## amorphous In-Ga-Zn-O (In:Ga:Zn = 1:4:1), Zn atom (bonded to 4 O; to 5 O without the defect; 3.86 Å from the defect) at an O vacancy (charge +2; the missing O was bonded to 3 Ga; nearest metals Ga at 2.3 Å, Ga at 2.3 Å, Ga at 2.9 Å, Zn at 3.0 Å and Ga at 3.0 Å)
LAK on r2SCAN geometries results
remark: such values missed their lab check; a learned potential made the glass; includes a lasting rearrangement of the glass
⁶⁷Zn quadrupolar coupling constant C_Q: 17.8 MHz